At the rev-vdW-DF2 level, the Mg_Ni defect 3.8 Å beneath the Si-terminated (111) surface of NiSi2 (remark: this method missed its lab check on pure metals; metastable, as a structure with a displaced host atom lies lower) shows a substitution energy (Mg taken from solid Mg, Ni returned to ferromagnetic solid Ni) of 3.70 eV.

According to PBE0-D3(BJ)//ωB97X-D3(BJ), the gas-phase ligand-exchange reaction SnCl4 + Al(C2H5)3 → Sn(C2H5)Cl3 + Al(C2H5)2Cl (remark: not checked against measurements) has a reaction enthalpy at 298 K of -118.8 kJ/mol.